Simulation summary

When half-Heusler TaIrGe(110) (8.4 Å thick film) is calculated with SG4, the work function Φ is 4.33 eV.
We ran r²SCAN on Ir<sub>4</sub>PtAl<sub>5</sub>(110) (P4/mmm) (8.3 Å thick film) and found that its work function Φ is 5.11 eV.
We ran r²SCAN on Mg<sub>2</sub>MnNi<sub>3</sub>(10-10) (P6<sub>3</sub>/mmc) (8.4 Å thick film) and found that its work function Φ is 3.92 eV.
We ran HSE06 on Ca<sub>2</sub>BiAs(110) (P4/mmm) (7.5 Å thick film) and found that its work function Φ is 3.93 eV.